DFT results

crystal	case	functional	remark	mean Hf polar displacement along the a axis [Å]	polar displacement parallel to b averaged over hafnium sites [Å]	mean Hf polar displacement ⟨uc⟩ [Å]	ionic polarization calculated from formal charges [μC/cm2]
8-formula-unit perovskite SrHfO3 cell containing 2 K substituted for Sr and 1 vacant O site	unstressed, most stable arrangement identified, Pm space group, pseudo-cubic notation with a ≤ b ≤ c	DFT-LDA	not checked against measurements; includes local shifts around the defects	0.012	0.000	0.008	2.8
perovskite SrHfO3 with 1 La for Sr and 1 K for Sr in 8 formula units	lowest arrangement found, stress-free, space group Pm, pseudocubic axes a ≤ b ≤ c	r2SCAN+rVV10	not checked against measurements; includes local shifts around the defects	0.000	0.006	0.013	3.5